Simulation summary

HSE06 run on Ag₃POSe₃ (#8) finished: average volume per atom = 23.5 Å³/atom
PBEsol+SOC run on Nb2CrRu (Fm-3m) finished: calculated VBM–CBM gap = 0.00 eV
PBEsol run on ZrCr2Pd9 (P4/mmm) finished: magnetic moment per atom = 0.47 μ_B/atom
RPA@r²SCAN run on AlCuNiIr (#47) finished: formation energy = -0.36 eV per atom
WC run on Zr6RuIn2 (P-62m) (remark: doubtful: it includes the strain energy of another functional's geometry) finished: formation energy = -0.32 eV per atom
B3LYP run on CdSnMg₂Se₄ (#12), biaxially strained by +0.75% in the (010) plane finished: calculated E_g^dir = 2.537 eV
SCAN run on ordered Sn₀.₂Ge₀.₈Se (#12), +0.5% [100] uniaxial strain finished: calculated VBM–CBM gap = 0.00 eV
HISS run on TiCu₂N₂ (#164) finished: bulk modulus B = 179 GPa
HISS run on Ni₃Pt₄W₂ (#12), +1.2% [100] uniaxial strain finished: calculated VBM–CBM gap = 0.00 eV
MACE-MPA-0 (machine-learned potential) run on CaIn2Bi2 (P63/mmc) finished: minimum optical phonon frequency ω_min at the Γ point (imaginary modes negative) = 21.98 cm^-1
PBEsol run on Cd₄Rh₂Mn (#123) finished: D(E) averaged from about 0.4 eV below to about 0.4 eV above E_F = 0.550 states/eV per atom, modulus of rigidity (Hill average) = 31.01 GPa, Hill Young's modulus E_H = 85.21 GPa, C11 = 167.6 GPa, C12 = 61.21 GPa, C13 = 106.7 GPa
r2SCAN run on GaIn₆Sr₂ (#164) finished: bulk modulus B = 42 GPa
MACE-MPA-0 (machine-learned potential) run on YHfGe (P4/nmm), on the lattice of YTiGe finished: C44 = 48.13 GPa, ν (Hill average) = 0.304, longitudinal acoustic velocity (polycrystalline average) = 4.656 km/s, transverse wave speed c_T in a polycrystalline solid = 2.470 km/s, elastic-constant Debye temperature T_D = 298.3 K
PBEsol run on ZnCuCoMg (#47) finished: D(E) averaged from about 0.2 eV below to about 0.2 eV above E_F = 0.507 states/eV per atom, avg. Fermi velocity v_F = 3.619 10⁵ m/s
r2SCAN run on Cu₄Al₃ (#139), -1% [001] uniaxial strain finished: average volume per atom = 12.8 Å³/atom
SevenNet-0 (machine-learned potential) run on Au₅Hf₃ (#123) (remark: without LO-TO splitting) finished: top zone-centre optical mode = 128 cm^-1
r2SCAN run on Mn₂SmGe₂ (#139) (remark: doubtful) finished: average volume per atom = 19.8 Å³/atom
r²SCAN+D3(BJ) run on C₆H₂B₂F₂Se₄ (#2) finished: formation energy = -0.42 eV per atom
HSE06 run on Sn₂V₂S₇Se (#156), 1 GPa finished: spin polarization near the Fermi level = 78.05 %, highest spin magnetic moment among all atomic sites = 1.298 Bohr magnetons
sX-LDA run on GeTiO₃ (#99), fixed GeZrO₃ cell finished: calculated E_g^dir = 3.852 eV, median optical transition energy E_med = 7.266 eV
OFR2 run on C₈H₆Te₂ (#14), 1 GPa finished: calculated VBM–CBM gap = 1.95 eV
PBEsol run on AlCoSr₂ (#160) finished: D(E) averaged from about 0.2 eV below to about 0.2 eV above E_F = 0.861 states/eV per atom, avg. Fermi velocity v_F = 2.915 10⁵ m/s, modulus of rigidity (Hill average) = 7.53 GPa, Hill Young's modulus E_H = 20.51 GPa, C11 = 50.93 GPa, C12 = 33.69 GPa
SCAN+rVV10 run on BeAg2SnSe4 (I-42m) (remark: doubtful: it includes the strain energy of another functional's geometry) finished: formation energy = -0.35 eV per atom
WC run on SnGaIr₂Fe₄ (#115) finished: magnetic moment per atom = 1.28 μ_B/atom
rev-vdW-DF2+SOC run on Mn₆CO₂ (#162), 10 GPa finished: magnetic moment per atom = 1.35 μ_B/atom
PBEsol run on Al₂Co₄MnCr (#123) finished: formation energy = -0.30 eV per atom
r²SCAN+rVV10+SOC run on Cr₂Y₂C₃ (#12), biaxially strained by -2% in the (001) plane finished: D(E) averaged from about 0.2 eV below to about 0.2 eV above E_F = 0.578 states/eV per atom
RPA@r²SCAN run on carbon disulfide (#64), 1.5 GPa finished: enthalpy with the P42/mnm phase taken as zero = -15.77 meV atom⁻¹
r2SCAN run on Mn₂V₆Zr (#12) finished: bulk modulus B = 191 GPa
HSE06 run on Rb2UBr6 (Fm-3m) finished: highest spin magnetic moment among all atomic sites = 1.957 Bohr magnetons
LDA run on ordered Sn₀.₃₇₅Ge₀.₆₂₅Se (#8), Cm atomic arrangement with 25% mixed pairs finished: calculated E_g^dir = 0.823 eV
r²SCAN+D3(BJ) run on HfSSe (#12), 3 GPa finished: distance from selenium to the furthest atom in its first coordination sphere = 2.648 Å, relative volume change = -7.011 %